Simulation summary

Formula; Case; Theory; Remark; log10 k_fwd (s⁻¹) at 200 °C; log10 k_fwd (s⁻¹) at 300 °C; log10 k_fwd (s⁻¹) at 400 °C; log10 of the reverse rate constant in s⁻¹ at 300 °C, per site at unit coverages; log₁₀ of the surface reaction probability per collision from the gas phase at 300 °C
reaction Ir(EtCp)(cod)* → Ir(cyclo[CCH2CH2CHCHCH2CH2CH])(EtCp)* + H* on Si-terminated IrSi(011) (axes b < a < c); cod: 1,5-cyclooctadiene; harmonic transition-state theory on r2SCAN+rVV10//rev-vdW-DF2; "the same calculation in rev-vdW-DF2 missed its lab check on barriers; the barrier may be too low, as DFT didn't follow the whole path; the barrier may be far too high, as the path may not begin at the reactant's lowest pose"; 11.4; 11.7; 11.9; 0.5; 0.0
splitting of Zn(C2H5)F* into co-products ZnF* and C2H5* on the (110) face of molybdenum; -; harmonic transition-state theory on RPBE//rev-vdW-DF2; -; 12.1; 12.2; 12.2; 4.5; -0.6